Computed values

According to r2SCAN meta-GGA, TiZr5N5 (C2/m) has a mean atomic volume of 12.7 Å³ per atom.
According to r2SCAN meta-GGA, GaIn3AlN5 (R3m, #160) (uniaxial strain ∥ [11-20]: -0.75%) has a strain energy per atom of 0.458 meV/atom and a uniaxial stress σ (positive in tension) of -1.438 GPa.
According to r2SCAN meta-GGA, La9Co2NiBi3 (P-3m1, #164) (uniaxial strain ∥ [1-100]: -1.2%) has an average Poisson strain of 0.418 %.
According to DFT (PBEsol), SrV10O15 (Cmce, #64) (uniaxial strain ∥ [010]: +1%) has a net spin moment of 0.23 Bohr magnetons per atom.
According to DFT (PBEsol), Pb2Cr3As2O2 (I-4m2, #119) ((001) in-plane biaxial strain of -3%) has a calculated E_gap of 0.00 eV.
According to r2SCAN+D3(BJ)+SOC, NbWS2Se2 (P-3m1, #164) has a DOS within ~0.4 eV of E_F of 0.368 states/eV per atom.
At the HSE06 hybrid DFT level, Sr2SnO4 (Fddd) (remark: doubtful: it includes the strain energy of another functional's geometry) shows a formation energy per atom of -2.39 eV per atom.
At the r2SCAN meta-GGA level, Cu3AgZn2Si2Te8 (C2, #5) ((010) in-plane biaxial strain of +1%) shows an a of 8.603 Å, a unit-cell edge length b of 11.92 Å, a lattice constant c of 8.615 Å, a mass density of 5.661 g/cm^3, a mean NN distance of 2.584 Å and a smallest first-neighbour distance of copper of 2.549 Å.
At the HSE06 hybrid DFT level, MgScCuZn (P-43m, #215) (remark: doubtful: it includes the strain energy of another functional's geometry) shows a formation energy per atom of -0.21 eV per atom.
According to DFT (PBEsol), In6WO12 (R-3, #148) ((11-20) in-plane biaxial strain of +1.5%) has a strain energy per atom of 3.911 meV/atom and a direction-averaged in-plane stress σ_ip (positive for tension) of 3.552 GPa.
At the DFT (PBEsol) level, Cu2HgGeSeS2Te (Cm, #8) shows a lowest optical phonon frequency at Γ (imaginary shown as negative) of 31.21 cm^-1.
According to OFR2, Pd6Cu2B (Fm-3m, #225) (+3% equibiaxial strain in (001), other strain components zero) has a DOS within ~0.2 eV of E_F of 0.551 states/eV per atom.
According to PET-OMat-S (machine-learned potential), Ag2HgSnSTe3 (Cm) has a bulk modulus B of 35 GPa.
According to sX-LDA, C12H8O4S4 (C2221) has a calculated E_gap of 1.96 eV.
According to DFT (PBEsol), Y3InS6 (Cmc21, #36) (uniaxial strain ∥ [100]: -1.5%) has a strain energy per atom of 1.938 meV/atom and a uniaxial stress σ (positive in tension) of -1.774 GPa.
According to SCAN, CoTiAl6 (P-6m2, #187) has a calculated E_gap of 0.00 eV.